Simulation summary

r2SCAN+rVV10 with HSE06 band edges gives a silicon-for-phosphorus substitution (SiP) in AgP15 in P-1, triclinic (site 2i at 0.37 0.55 0.63) a transition level above valence band (0/-1) of 0.74 eV and a transition level below conduction band (0/-1) of 0.91 eV.
r2SCAN with HSE06 band edges predicts that a gallium-site vacancy (VGa) in Zr2Pt2GaSb in I-42d, tetragonal (remark: further charges may be stable) has a transition level above valence band (-2/-3) of 1.08 eV and a transition level below conduction band (-2/-3) of 0.32 eV.
r2SCAN with HSE06 band edges gives Ti on Ta's site in KNaSmTaO5 in P4/nmm (remark: 4f levels left out) a transition level above valence band (0/-1) of 1.49 eV and a transition level below conduction band (0/-1) of 3.59 eV.
r2SCAN with HSE06 band edges predicts that an yttrium antisite on the strontium site (YSr) in SrY2O4 (strontium yttrate) in Cmcm, orthorhombic has a transition level above valence band (+1/0) of 4.67 eV and a transition level below conduction band (+1/0) of 0.03 eV.
DFT-r2SCAN gives the vacancy–titanium complex (VMg–TiMg) in MgO (magnesium monoxide) a transition level above valence band (+2/+1) of -0.37 eV, a transition level above valence band (+1/0) of -0.02 eV, a transition level above valence band (0/-1) of 3.51 eV and a transition level above valence band (-1/-2) of 5.15 eV.
r2SCAN with HSE06 band edges predicts that a native oxygen interstitial (O_i) in α-bismuth trioxide in P2_1/c, monoclinic has a transition level above valence band (+2/0) of 0.91 eV, a transition level below conduction band (+2/0) of 2.46 eV, a transition level above valence band (0/-2) of 1.13 eV and a transition level below conduction band (0/-2) of 2.24 eV.
DFT-HSE06 gives a native hafnium interstitial (Hf_i) in Hf2ON2 in I4/mmm, tetragonal (remark: further charges may be stable) a transition level above valence band (+1/0) of 2.99 eV and a transition level below conduction band (+1/0) of 0.04 eV.
PBE0 predicts that Ga on Hf's site next to Y on Zr's site in HfZrO4 in Pc (an ordered alloy) (remark: the host may rearrange around Ga_Hf–Y_Zr(+2); the host may rearrange around Ga_Hf–Y_Zr(+1)) has a transition level above valence band (+2/+1) of 0.78 eV.
r2SCAN with HSE06 band edges gives a terbium-for-calcium substitution (TbCa) in CaY2S4 in Pnma, orthorhombic (remark: further charges may be stable; 4f levels left out) a transition level above valence band (+1/0) of 2.43 eV and a transition level below conduction band (+1/0) of 0.03 eV.
DFT-HSE06 predicts that a copper antisite on the aluminum site (CuAl) in ordered CuAlTe1.5Se0.5 in C2, monoclinic has a transition level above valence band (-1/-2) of 0.78 eV and a transition level below conduction band (-1/-2) of 1.27 eV.
DFT-HSE06 gives a nitrogen-for-oxygen substitution (NO) in Na2UO2(P2O7) in Pna2_1, orthorhombic (site 4a at 0.04 0.53 0.78) a transition level above valence band (0/-1) of 2.11 eV and a transition level below conduction band (0/-1) of 2.20 eV.
DD-RSH-CAM gives an oxygen-site vacancy (VO) in C11H13ClN2O2 in P2_1, monoclinic (site 2a at 0.41 0.95 0.15) a transition level above valence band (0/-1) of 5.37 eV and a transition level below conduction band (0/-1) of 0.46 eV.